Computed values

Within optB88-vdW, Pd4AuAgSn4 (Pm, monoclinic) (+1.5% shear strain between [100] and [010]) is found to have a density of states N(E) averaged over approximately EF ± 0.2 eV of 0.341 states/eV per atom.